DFT results

Task: estimate the r2SCAN+rVV10 result for calcium replacing indium in ordered In$_{0.75}$Al$_{0.25}$As in P-43m, #215 (an ordered alloy).
Answer: d$_{min}$(Ca–As), q = 0 2.79 Å, Ca off-site displacement, q = 0 0.37 Å, d$_{min}$(Ca–As), q = -1 2.78 Å and Ca off-site displacement, q = -1 0.03 Å